| Formula | Space group | Case | Method | Remark | Result |
|---|---|---|---|---|---|
| HfZrO4 | Pc | La on Zr's site next to Si on Hf's site, polar orthorhombic phase, Hf and Zr in alternate (001) planes, charge 0, spin 1/2, about C1 symmetry, nucleus: La with 8 O at 2.31 to 2.72 Å, part of the defect, 4.41 Å from the atom with the most spin | HSE | a lower, rearranged state exists | Voronoi spin population of the atom 0.000 electrons |
| monoclinic HfO2 | - | pair made of a substitutional yttrium impurity at the hafnium site and a substitutional tungsten impurity at the hafnium site, charge 0, spin 1/2, about C1 symmetry, nucleus: Hf with 7 O at 2.04 to 2.33 Å, 3.42 Å from the atom with the most spin | r2SCAN on HSE06 geometries | - | Voronoi spin population of the atom 0.010 electrons |
| MgO | - | pair made of a magnesium vacancy defect and a substitutional titanium impurity at the magnesium site, charge -1, spin 1/2, about Cs symmetry, nucleus: Ti with 6 O at 1.95 to 2.17 Å, part of the defect and with the most spin | HSE | - | Voronoi spin population of the atom 0.891 electrons; l = 0 projected spin population in the atom's PAW sphere 0.006 electrons; p-orbital spin population in the atom's PAW sphere 0.007 electrons; d-projected spin magnetization within the atom's PAW sphere 0.862 electrons |
| zinc-blende GaP | F-43m | Sn on P's site, charge 0, spin 1/2, about C1 symmetry, nucleus: P with 4 Ga at 2.34 to 2.37 Å, 3.94 Å from the atom with the most spin | HSE | - | Voronoi spin population of the atom 0.048 electrons; l = 0 projected spin population in the atom's PAW sphere 0.002 electrons; p-orbital spin population in the atom's PAW sphere 0.027 electrons; d-projected spin magnetization within the atom's PAW sphere 0.002 electrons |
| zinc-blende SiGe | F-43m | Se on Si's site, an ordered alloy, charge +1, spin 1/2, about Td symmetry, nucleus: Ge with 4 Si at 2.40 Å, 3.78 Å from the atom with the most spin, mean of 12 alike | DD-PBE0 on HSE06 geometries | - | Voronoi spin population of the atom 0.009 electrons |
| hexagonal La2O3 | - | pair made of a substitutional yttrium impurity at the lanthanum site and a substitutional hafnium impurity at the lanthanum site, charge 0, spin 1/2, about C1 symmetry, nucleus: La with 7 O at 2.34 to 2.75 Å, 3.85 Å from the atom with the most spin | DD-PBE0 on HSE06 geometries | - | Voronoi spin population of the atom 0.005 electrons |
| tetragonal HfSiO4 | I41/amd, No. 141 | pair made of a substitutional nitrogen impurity at the oxygen site and a substitutional fluorine impurity at the oxygen site, charge -1, spin 1/2, about Cs symmetry, nucleus: Si with 1 N at 1.63 Å, 2 O at 1.65 Å and 1 Si at 2.64 Å, with the most spin | DD-PBE0 on HSE06 geometries | this charge is never the stable one | Voronoi spin population of the atom 0.405 electrons |
| cubic C | Fd-3m, No. 227 | pair made of a substitutional sulfur impurity and a substitutional sulfur impurity, charge -1, spin 1/2, about Cs symmetry, nucleus: C with 4 C at 1.48 to 1.56 Å, 2.43 Å from the atom with the most spin, mean of 2 alike | r2SCAN on HSE06 geometries | - | Voronoi spin population of the atom 0.014 electrons |
| m-ZrO2 | - | pair made of a substitutional magnesium impurity at the zirconium site and a substitutional chlorine impurity at the oxygen site, charge -2, spin 1/2, on the O site with 3 Zr at a mean 2.09 Å, about C1 symmetry, nucleus: Zr with 6 O at 2.12 to 2.29 Å and 1 Cl at 2.48 Å, with the most spin | PBEsol on HSE06 geometries | - | Voronoi spin population of the atom 0.271 electrons |
| 4H-SiC | - | pair made of a substitutional vanadium impurity at the silicon site and a silicon antisite on the carbon site, 4H polytype, charge 0, spin 1/2, on the quasi-cubic site of C and the quasi-cubic site of Si, about C1 symmetry, nucleus: V with 4 C at 1.90 to 2.40 Å and 2 Si at 2.28 to 2.61 Å, part of the defect and with the most spin | PBEsol on HSE06 geometries | - | Voronoi spin population of the atom 0.788 electrons |
| GaN | - | pair made of a substitutional magnesium impurity at the gallium site and a substitutional iron impurity at the gallium site, charge 0, spin 2, about Cs symmetry, nucleus: Ga with 4 N at 1.91 to 1.98 Å, 3.21 Å from the atom with the most spin, mean of 2 alike | HSE | - | Voronoi spin population of the atom 0.009 electrons; l = 0 projected spin population in the atom's PAW sphere 0.002 electrons; p-orbital spin population in the atom's PAW sphere 0.004 electrons; d-projected spin magnetization within the atom's PAW sphere 0.002 electrons |
| diamond cubic Si | Fd-3m | Zn on Si's site next to interstitial Ni, charge 0, spin 1, about C3v symmetry, nucleus: Si with 4 Si at 2.34 to 2.37 Å and 1 Ni at 2.59 Å, 2.59 Å from the atom with the most spin, mean of 3 alike | HSE | the ground state is unsure | Voronoi spin population of the atom -0.004 electrons; l = 0 projected spin population in the atom's PAW sphere -0.001 electrons; p-orbital spin population in the atom's PAW sphere -0.003 electrons; d-projected spin magnetization within the atom's PAW sphere 0.003 electrons |
| antiferrodistortive SrTiO3 | - | substitutional cobalt impurity at the titanium site, charge +1, spin 1, about C1 symmetry, nucleus: Co with 6 O at 1.75 to 1.99 Å, part of the defect and with the most spin | r2SCAN on HSE06 geometries | a lower, rearranged state exists; some of the distortion may be the host's own | Voronoi spin population of the atom 1.400 electrons |
| alpha-Al2O3 | - | pair made of the oxygen self-interstitial and a substitutional lanthanum impurity at the aluminum site, charge +1, spin 1/2, about C1 symmetry, nucleus: La with 11 O at 2.12 to 3.04 Å, part of the defect, 2.56 Å from the atom with the most spin | r2SCAN on HSE06 geometries | - | Voronoi spin population of the atom -0.003 electrons |
| beta-Ga2O3 | - | pair made of a substitutional lithium impurity at the gallium site and a substitutional aluminum impurity at the gallium site, charge +1, spin 3/2, on the Ga site with 4 O at a mean 1.84 Å and the Ga site with 6 O at a mean 2.00 Å, about C1 symmetry, nucleus: Ga with 4 O at 1.82 to 1.89 Å, 3.64 Å from the atom with the most spin | DD-PBE0 on HSE06 geometries | the ground state is unsure | Voronoi spin population of the atom -0.006 electrons |
| beta-Si3N4 | - | pair made of a substitutional magnesium impurity at the silicon site and a substitutional boron impurity at the silicon site, charge 0, spin 1/2, about C1 symmetry, nucleus: Si with 4 N at 1.70 to 1.92 Å, 2.72 Å from the atom with the most spin | PBEsol on HSE06 geometries | - | Voronoi spin population of the atom 0.019 electrons |
| InP | - | substitutional germanium impurity at the phosphorus site, charge 0, spin 1/2, about C1 symmetry, nucleus: In with 3 P at 2.56 to 2.58 Å and 1 Ge at 2.58 Å, 2.58 Å from the atom with the most spin | DD-PBE0 on HSE06 geometries | sensitive to the k-mesh | Voronoi spin population of the atom 0.005 electrons |
| bixbyite Y2O3 | - | pair made of an oxygen vacancy defect and a substitutional germanium impurity at the yttrium site, charge 0, spin 1/2, on the Y site with 6 O at a mean 2.28 Å, about C1 symmetry, nucleus: Y with 5 O at 2.17 to 2.31 Å, 3.71 Å from the atom with the most spin | HSE | this charge is never the stable one | Voronoi spin population of the atom 0.089 electrons; l = 0 projected spin population in the atom's PAW sphere 0.004 electrons; p-orbital spin population in the atom's PAW sphere 0.019 electrons; d-projected spin magnetization within the atom's PAW sphere 0.018 electrons; atomic f spin population ρ_f (PAW sphere) 0.001 electrons |
| AlN | - | pair made of a substitutional zirconium impurity at the aluminum site and a substitutional hafnium impurity at the aluminum site, charge 0, spin 1, about Cs symmetry, nucleus: Hf with 5 N at 2.05 to 2.88 Å, part of the defect, 2.84 Å from the atom with the most spin | r2SCAN on HSE06 geometries | the ground state is unsure | Voronoi spin population of the atom 0.473 electrons |
| rutile (TiO2) | - | substitutional technetium impurity at the titanium site, charge +2, spin 1/2, about C2 symmetry, nucleus: Ti with 6 O at 1.87 to 2.04 Å, 3.04 Å from the atom with the most spin, mean of 2 alike | PBEsol on HSE06 geometries | - | Voronoi spin population of the atom 0.013 electrons |
| sinoite (Si2N2O) | - | pair made of a substitutional carbon impurity at the nitrogen site and a substitutional carbon impurity at the nitrogen site, charge 0, spin 1, about C1 symmetry, nucleus: Si with 1 O at 1.62 Å, 1 N at 1.72 Å and 2 C at 1.81 to 1.82 Å, 1.82 Å from the atom with the most spin | DD-PBE0 on HSE06 geometries | - | Voronoi spin population of the atom 0.032 electrons |
| rutile SnO2 | P42/mnm | Sc on Sn's site, charge 0, spin 1/2, about Cs symmetry, nucleus: Sn with 6 O at 2.06 to 2.08 Å, 4.8 Å from the atom with the most spin, mean of 2 alike | DD-PBE0 on HSE06 geometries | - | Voronoi spin population of the atom 0.000 electrons |
| c-BN | - | pair made of a nitrogen vacancy defect and a substitutional silicon impurity at the boron site, charge -1, spin 1/2, about C1 symmetry, nucleus: Si with 3 N at 1.89 to 1.97 Å and 3 B at 2.00 to 2.14 Å, part of the defect, 2.14 Å from the atom with the most spin | PBEsol on HSE06 geometries | - | Voronoi spin population of the atom 0.186 electrons |
| quartz (SiO2) | P3221, No. 154 | pair made of a substitutional gallium impurity at the silicon site and a substitutional arsenic impurity at the silicon site, charge +1, spin 1/2, about C1 symmetry, nucleus: Si with 4 O at 1.60 to 1.63 Å, 3.85 Å from the atom with the most spin | HSE | HSE06, which gave the structure, may spread the hole too far | Voronoi spin population of the atom 0.000 electrons; d-projected spin magnetization within the atom's PAW sphere 0.001 electrons |